Computed values

Task: estimate the DFT (LDA) result for digallium pentatelluride (Ga2Te5) (Cmc21).
Answer: conduction-band effective mass 0.29 mₑ

Task: estimate the DFT (r2SCAN) result for Mg2Cd2BeTe5 (R3m).
Answer: conduction-band effective mass 0.15 mₑ

Q: What does AM05 give for strontium gallate (SrGa2O4) (P21/m)?
A: The conduction-band effective mass is 0.32 mₑ.

Q: What does DFT (PBEsol) give for Ba4OSe3 (R-3m)?
A: The conduction-band effective mass is 0.42 mₑ.

Q: What does TM give for BeZn2SeTe2 (P3m1)?
A: The conduction-band effective mass is 0.15 mₑ.

Q: What does DFT (LDA) give for Mg3Al2O6 (R3m)?
A: The conduction-band effective mass is 0.35 mₑ.

Task: estimate the DFT (PBEsol) result for GaPS2Se2 (C2).
Answer: conduction-band effective mass 0.64 mₑ

Task: estimate the MVS result for Mg2SeTe (R-3m).
Answer: conduction-band effective mass 0.28 mₑ

Task: estimate the DFT (LDA) result for SrNaN (I4mm).
Answer: conduction-band effective mass 0.14 mₑ

Task: estimate the optB86b-vdW result for Pb2Cd3SSe4 (Imm2).
Answer: conduction-band effective mass 0.23 mₑ

Task: estimate the DFT (PBEsol) result for Be2Zn2STe3 (Pm).
Answer: conduction-band effective mass 0.19 mₑ

Task: estimate the DFT (PBEsol) result for CdMg6S7 (R3m).
Answer: conduction-band effective mass 0.26 mₑ

Task: estimate the DFT (r2SCAN) result for InB3N4 (Cm).
Answer: conduction-band effective mass 0.39 mₑ

Task: estimate the MN15-L result for Pb2HgSn3Se6 (C2/m) (remark: doubtful: the gap is so narrow that the bands may be inverted).
Answer: conduction-band effective mass 0.16 mₑ

Task: estimate the DFT (PBEsol) result for Na2MgBrClI2 (Immm).
Answer: conduction-band effective mass 0.47 mₑ

Task: estimate the hybrid DFT (HSE06) result for LaPdSb (F-43m).
Answer: conduction-band effective mass 0.44 mₑ

Task: estimate the DFT (PBEsol) result for CaZnSSe (P-4m2).
Answer: conduction-band effective mass 0.22 mₑ

Task: estimate the DFT (r2SCAN) result for vacancy-ordered double perovskite Cs2ZrBr6 (Fm-3m) (remark: doubtful).
Answer: conduction-band effective mass 1.79 mₑ

Q: What does DFT (LDA) give for RbCaCO3F (P-6m2)?
A: The conduction-band effective mass is 0.55 mₑ.

Q: What does DFT (r2SCAN) give for Cs4Na2Li2Te3Se (Fmm2)?
A: The conduction-band effective mass is 0.27 mₑ.

Task: estimate the hybrid DFT (HSE06) result for Sr2RuTlO6 (Fm-3m) (remark: not the ground state).
Answer: conduction-band effective mass 0.25 mₑ

Task: estimate the DFT (r2SCAN) result for KMg4P3 (R-3m).
Answer: conduction-band effective mass 0.37 mₑ

Task: estimate the mBJ result for PdPt3S4 (Fmmm).
Answer: conduction-band effective mass 0.95 mₑ

Q: What does DFT (r2SCAN) give for Ba3La2Y2O9 (R3)?
A: The conduction-band effective mass is 0.57 mₑ.

Q: What does DFT (r2SCAN) give for YNbO4 (Cmc21)?
A: The conduction-band effective mass is 1.50 mₑ.

Task: estimate the v2-sregTM result for NaGeAs (P63mc).
Answer: conduction-band effective mass 0.26 mₑ

Task: estimate the TASK result for InAlBP3 (Pmn21).
Answer: conduction-band effective mass 0.38 mₑ

Q: What does DFT (r2SCAN) give for YH2S2Cl (P21/m)?
A: The conduction-band effective mass is 0.82 mₑ.

Q: What does hybrid DFT (HSE06) give for Sr2LuBiO6 (Fm-3m)?
A: The conduction-band effective mass is 0.32 mₑ.

Q: What does DFT (r2SCAN) give for BaCa2Sb2 (P-3m1)?
A: The conduction-band effective mass is 0.54 mₑ.

Task: estimate the DFT (r2SCAN) result for NaBrF2 (P63/mmc).
Answer: conduction-band effective mass 0.84 mₑ

Q: What does TASK give for K3H2F (P-3m1)?
A: The conduction-band effective mass is 0.72 mₑ.